Simulation summary

Ti on Hf's site in HfZrO4 (Pc) (an ordered alloy, in its lowest form at each charge) was studied in DD-r²SCAN (remark: not checked against measurements), where its E(-2/-1) - E_VBM equals 5.45 eV, its pressure coefficient of ε(-1/-2) − EV equals 31 meV/GPa and its rate of change with pressure of EC − ET for the (-1/-2) level equals -17 meV/GPa. Within DD-RSH-CAM, S_O in α-quartz silicon dioxide is found to have a photoluminescence linewidth at 300 K for recombination of a conduction-band electron with the defect in charge state +1 of 0.79 eV. Within r²SCAN ΔSCF, an O atom (neighbours Ga at 1.87 Å (which has 4 O), In at 2.17 Å (5 O), In at 2.21 Å (6 O); 2.96 Å from the defect) at an O vacancy (charge 0; the missing O was bonded to 1 In, 1 Ga and 2 Zn; nearest metals Ga at 1.7 Å, Zn at 1.8 Å, Zn at 1.9 Å, In at 2.6 Å and Ga at 3.3 Å) in amorphous indium gallium zinc oxide with an atomic ratio of In:Ga:Zn = 3:1:2 (remark: not checked against measurements; a learned potential made the glass) is found to have an O 1s core-level binding energy shift relative to the O average in the defect-free film of 0.21 eV. Within HISS, an O vacancy near the interface of SiO2 on the polar faces of GaN (0.7 Å into the amorphous SiO2 from interface 1, the Ga face, (0001), of GaN against SiO2, at a site bonded to 2 Ga + 1 Si) (remark: one site in one model; shallow levels aren't counted) is found to have a most stable defect charge state with the Fermi energy at the valence-band maximum of GaN of 2 e and an equilibrium charge state with EF at the conduction band edge of GaN of -1 e. Within HSE06 on r²SCAN geometries, a Ga atom (bonded to 4 O; 3.50 Å from the defect) at an O vacancy (charge +2; the missing O was bonded to 3 In; nearest metals In at 2.3 Å, In at 2.5 Å, In at 2.7 Å, In at 3.2 Å and Ga at 3.5 Å) in amorphous InGaZnO₄ generated with a cooling rate of 270 K/ps (remark: such values missed their lab check; a learned potential made the glass) is found to have a ⁷¹Ga quadrupole coupling C_Q (eQV_zz/h) of 20.6 MHz. GaCuZr (P6₃/mmc, hexagonal) (r2SCAN-relaxed structure) was studied in DFT-r2SCAN (remark: the lattice has imaginary phonons at 295 K in one or more functionals), where its ballistic conductance per unit area across the (0001) plane equals 0.713 ×10¹⁵ S/m², its ballistic conductance per unit area across the (101̄0) plane equals 0.622 ×10¹⁵ S/m², its ballistic conductance per unit area across the (112̄0) plane equals 0.639 ×10¹⁵ S/m² and its ballistic conductance per unit area across the (101̄1) plane equals 0.698 ×10¹⁵ S/m². a neutral Ne atom interacting with a neutral Bi atom in vacuum (lowest-lying state found, measured from the free-atom dissociation limit) was studied in scalar-relativistic Hartree-Fock (remark: not checked against measurements), where its interaction energy at a separation of 0.6 Å equals 727.2 eV, its interaction energy at a separation of 0.7 Å equals 433.6 eV and its interaction energy at a separation of 0.8 Å equals 272.3 eV. Within DFT-r2SCAN, Al replacing Hf in the W(110)/m-HfO₂(010)/W(110) MIM stack (distance to the outermost electrode plane 10.5 Å, interface 1, in HfO₂ (monoclinic), coordination 7 O, sheet density 9.4×10¹³ cm⁻²) (remark: one site in one model) is found to have a charge state of the defect when the electrode sets the Fermi level of -1 e, a Bader charge transfer from defect to electrode, in electrons gained by the electrode of -0.24, a Bader charge on Al of 2.60 e and a nearest-neighbor distance of the Al atom, to O of 1.85 Å. the removal of one chlorine atom from an isolated TeCl₂ molecule to leave TeCl was studied in ωB97M-V//ωB97X-D3(BJ) (remark: not checked against measurements), where its 0 K bond dissociation energy equals 2.51 eV. Within r²SCAN+rVV10, AlCl3 adsorbed on bare β-Ga2O3(010) (coverage 0.73 per nm², intact) (remark: not checked against measurements; counts from the monomer, though the vapour can be largely dimers; the surface is metastable, as it has a lower form; at best metastable, as a reacted form is lower in r2SCAN+rVV10) is found to have a binding energy to the surface (negative if bound) of -3.64 eV. In(C₂H₄NO₂)(H₂O)₄²⁺ (aq) (octahedral, singlet, ligand bound by 1 amine N and 1 carboxyl O; ligand, in any protonation state: glycinate) was studied in ωB97M-V/SMD//B3LYP-D4 with no outer waters, where its In IAO atomic charge equals 1.69 e, its intrinsic atomic orbital charge on the glycinate ligand equals -0.45 e, its average H2O ligand charge (IAO) equals 0.19 e and its partial charge on the most positive H atom from intrinsic atomic orbital analysis equals 0.449 e. *CHCHC(O)CHCCHC + *O → *CCHC(O)CHCCHC + *OH on Ru(0001) was studied in r²SCAN+rVV10//rev-vdW-DF2 (remark: the same calculation in rev-vdW-DF2 missed its lab check), where its reaction barrier referenced to the separately adsorbed reactants equals 1.56 eV. the gas-phase dissociative ionization e⁻ + Fe(CO)4(NCMe) → Fe(CO)4 + MeCN⁺ + 2 e⁻ (NCMe: acetonitrile) was studied in ωB97M-V//ωB97X-D3(BJ) (remark: not checked against measurements; the double hybrid and the other functionals disagree; a ground state's spin is unsure), where its thermodynamic threshold energy at 0 K equals 12.71 eV. The reaction SiHCl3(g) → SiCl3* + H* (dissociative adsorption) at the two atoms of one dimer (bare Si and bare Si) on unpassivated, adsorbate-free Si(001) surface, 2×1 (2.36 nm² simulation cell) was studied in r²SCAN+rVV10, where its TS distance between the two Si atoms that become bonded equals 3.01 Å, its TS distance between the H and Si atoms that become bonded equals 1.71 Å, its TS bond length of the Si–H bond that is cleaved equals 1.59 Å and its minimum possible magnitude of the imaginary frequency at the saddle point equals 119 cm-1. the electron-impact fragmentation of SnH₃Cl gas into the cation SnH₃⁺ and the atomic anion Cl⁻ was studied in CCSD(T)//ωB97X-D3(BJ) (remark: not checked against measurements), where its thermodynamic threshold energy at 0 K equals 8.03 eV. Within a collision-limit estimate on r²SCAN-D4//PBE0-D3(BJ) with Lindemann falloff, the gas-phase reaction Rh(MeCp)(chd) → Rh(MeCp) + chd (chd: 1,3-cyclohexadiene) (remark: not checked against measurements; the products need a change of spin) is found to have a log10 of the upper limit to the rate constant in s⁻¹ at 300 °C in 100 Pa of N₂ of -11.3. The reaction Mo(CO)6 → Mo(CO)5* + CO* at a full inhibitor layer of C6H6 (bound by C6H6 → C6H5* + ½ H2; 2.6 per nm²) on clean molybdenum (110) surface (10 Pa gas pressure, 1.54 nm² cell) was studied in transition-state theory on r²SCAN+rVV10 (remark: not checked against measurements; from a constrained structure, not a true saddle; the inhibitors move aside, over an unknown barrier; the rate leaves out the wait in a deeper state, so may be far too fast; the top may be a constrained point on the way into the layer; with estimated vibrations), where its log10 of the first-order pre-exponential factor for reaction of the adsorbed species in s⁻¹ at 250 °C equals 10.8 and its common logarithm of the forward reaction rate coefficient (per second, from the adsorbed state) at 250 °C equals 3.6. Within DFT-HSE06, Mg on Al's site next to interstitial H in α-Al2O3 (R-3c) (charge +1, spin 1/2, about C1 symmetry, nucleus: O with 3 Al at 1.80 to 1.84 Å, 2.67 Å from the atom with the most spin) (remark: this charge is never the stable one) is found to have a ¹⁷O principal hyperfine coupling constant (smallest in magnitude) of -0.22 MHz, an oxygen-17 hyperfine interaction tensor eigenvalue with the middle absolute value of -0.29 MHz, a principal component of A(¹⁷O) with the largest absolute value of -16.0 MHz and a core spin-polarisation contribution to A_iso(¹⁷O) of 4.05 MHz. Within rev-vdW-DF2, the reaction CH3CH(CH2)NC(CH3)NCH(CH3)CH3* → CH3CH(CH3)NC(CH3)NC(CH2)CH3* + H* on Co/Si-terminated CoSi(100) (remark: not checked against measurements) is found to have a reaction energy with each species adsorbed separately of -0.07 eV. Within transition-state theory on rev-vdW-DF2//r²SCAN+rVV10, the reaction O-H* + MoCl5 → O-MoCl4* + HCl at a full inhibitor layer of acetylacetone (enol) (bound by Hacac + OH* → C5H7O2* + H2O; 2.8 per nm²), less one molecule per cell, on Cu2O(100) with 5.6 bridging OH per nm² (a model of copper's native oxide) (1.43 nm² cell, gas at 10 Pa) (remark: not checked against measurements; an unconfirmed saddle; with estimated vibrations) is found to have a log10 of the site-normalized net reaction rate in s⁻¹ at 250 °C, with competing channels neglected of 4.0, a log10 of the site-normalized net reaction rate in s⁻¹ at 400 °C, with competing channels neglected of 4.1 and a log10 of the site-normalized net reaction rate in s⁻¹ at 550 °C, with competing channels neglected of 4.0. Within ωB97X-D3(BJ), the transition state of the gas-phase ligand exchange MoF6 + Al(CH3)3 → Mo(CH3)F5 + Al(CH3)2F (singlet path) is found to have a length of the forming Al–F bond of 2.02 Å and an Al–F Mayer bond order (forming bond) of 0.24. Within r²SCAN + T-matrix and Boltzmann transport, N on O's site in wurtzite BeO (P63mc) (neutral, 1 unpaired electron, 1e20 defects/cm³, 300 K, relaxation-time approximation) (remark: this method missed its lab check; leaves out scattering by the defect's spin or reorientation) is found to have a frequency at which the cumulative κL reaches 50% of its total of 11 THz and a mean free path below which phonons carry 50% of the heat of 58 nm. Within ωB97M-V//ωB97X-D3(BJ), gaseous Mo(NtBu)(OH)2 (name: (tert-butylimido)dihydroxomolybdenum) is found to have a Mo 4d component of the MO hosting the attached electron after geometry relaxation of the anion of 60 %, a Mo 5s component of the MO hosting the attached electron after geometry relaxation of the anion of 35 % and an rms radius of the added electron's orbital at the anion equilibrium geometry of 1.8 Å. an O vacancy with added H near the interface of amorphous Al2O3 on amorphous SiO2 (1.2 Å into the amorphous Al2O3 from interface 1) was studied in DFT-HSE06 (remark: one site in one model; a metastable level; the glass itself may hold the carrier; the passivant doesn't stay bonded at the defect; its depth differs with its charge; this method missed its lab check), where its Et − Ev (+2/+1), a-Al₂O₃ equals 0.75 eV.